crystal, space group, system, functional, computed minimum direct band gap [eV]
TlAg₃Se₂, C2/m, under biaxial strain of -1.6% in the (001) plane, LAK, 1.007